Ca3MgF8 [Pm-3m] by revPBE (remark: doubtful: the cell and its end members may not have kept one structure) => energy of mixing from CaF2 and MgF2 in the Fm-3m structure 27.35 meV/atom
ordered Ge0.375Si0.625 [P3m1], neutral Ge self-interstitial, 32-atom cell, Si-rich growth conditions by GGA-PBEsol (remark: doubtful: it includes the strain energy of another functional's geometry) => defect formation energy 2.33 eV
Au2Bi [Fd-3m], neutral vacancy on the Bi sublattice, supercell size: 24 atoms by GGA-PBEsol (remark: doubtful) => density of states within about 0.4 eV of the Fermi level 0.317 states/eV per atom
Sn5Sb [Cm], (010)-oriented surface, 12.1 Å thin film by GGA-PBE => surface energy 0.29 J/m2